DFT results

Al2CO (I-42d) by SevenNet-0 (machine-learned potential) -> elastic stiffness constant C44 77.70 GPa, Poisson's ratio from the Hill-averaged bulk and shear moduli 0.335
ordered Ge0.25Si0.75 (Cc), -3% uniaxial strain parallel to [100] by PET-OMat-S (machine-learned potential) -> mean atomic volume 18.9 Å^3/atom
MgIrRhAl (F-43m) by MS1 -> density of states within about 0.2 eV of the Fermi energy 0.246 states/eV per atom, mean magnitude of the group velocity on the Fermi surface 10.05 10⁵ m/s, free-carrier plasma energy averaged over all directions 6.816 eV, orientation-averaged ρλ product 10.58 10⁻¹⁶ Ω m²
SrV2O6 (C2/m), +1.6% (010) biaxial strain by r²SCAN -> strain-induced change in total energy 1.633 meV/atom, average in-plane normal stress (+ tensile, − compressive) 1.166 GPa
Cs2SeI4 (I4/mmm), (001) in-plane biaxial strain of +2.4%, no out-of-plane cell relaxation by r²SCAN -> strain-induced change in total energy 2.890 meV/atom, average in-plane normal stress (+ tensile, − compressive) 0.340 GPa
GeTa3C3Sn (Amm2) by GGA-PBEsol -> Θ_D (elastic) 229.5 K
BaSrBiBr (R-3m) by DD-r2SCANH -> calculated energy gap 2.86 eV
CsRbTe (F-43m) by HSE -> elastic stiffness constant C44 4.20 GPa, Poisson's ratio from the Hill-averaged bulk and shear moduli 0.316, v_L (polycrystal) 2.274 km/s, polycrystalline transverse sound velocity 1.180 km/s, Θ_D (elastic) 102.5 K
In5GaAl2O12 (P1), +3% (100) biaxial strain by PET-OMAD-S (machine-learned potential) -> strain-induced change in total energy 14.42 meV/atom, average in-plane normal stress (+ tensile, − compressive) 6.380 GPa
Mg2Zn2S3Se (P3m1) by LDA (VWN) -> calculated direct band gap 1.677 eV
InGaB2P4 (Amm2) by HISS -> mean atomic volume 16.5 Å^3/atom
β1-Cu3Al, -1% (111) biaxial strain by LDA (VWN) -> calculated energy gap 0.00 eV